With r2SCAN+rVV10, we obtain for Zn2Ni(BC4N4)3(CN)4 [P3m1] a K_0 of 17 GPa.